DFT results

Q: What does r²SCAN+rVV10 give for TaCu<sub>3</sub>Po<sub>2</sub>Se<sub>2</sub> (Cmm2, no. 35)?
A: The splitting of the top two valence bands is 0.02 eV.

Q: What does r²SCAN give for tetragonal perovskite strontium stannate?
A: The splitting of the top two valence bands is 0.00 eV.

Task: estimate the r²SCAN+rVV10 result for ordered CaI<sub>1.5</sub>Br<sub>0.5</sub> (P-3m1, no. 164).
Answer: splitting of the top two valence bands 0.09 eV

Task: estimate the r²SCAN+rVV10 result for Rb<sub>3</sub>HgCl<sub>5</sub> (I4/mcm, no. 140).
Answer: splitting of the top two valence bands 0.00 eV

Q: What does r²SCAN+rVV10 give for RbSeH (P2<sub>1</sub>/m, no. 11)?
A: The splitting of the top two valence bands is 0.00 eV.

Q: What does r²SCAN+rVV10 give for La<sub>2</sub>AgAlTe<sub>5</sub> (Cmc2<sub>1</sub>, no. 36)?
A: The splitting of the top two valence bands is 0.09 eV.

Task: estimate the r²SCAN+rVV10 result for BaSb<sub>2</sub>F<sub>8</sub> (C2/m, no. 12).
Answer: splitting of the top two valence bands 0.01 eV

Task: estimate the r²SCAN+rVV10 result for C<sub>12</sub>H<sub>10</sub>CoKN<sub>10</sub> (C2/c, no. 15).
Answer: splitting of the top two valence bands 0.00 eV